crystal, space group, theory, frequency of the highest phonon mode [cm-1], arithmetic mean of the phonon frequencies [cm-1], Debye temperature θD from the average phonon frequency [K], widest gap in the phonon density of states [cm-1], zero-point energy [meV/atom], specific heat capacity at constant volume cV (T = 298 K) [J/g·K]
RbSH, "P2_1/m, #11", r²SCAN+rVV10, 2649, 433, 831, 2227, 80.6, 0.524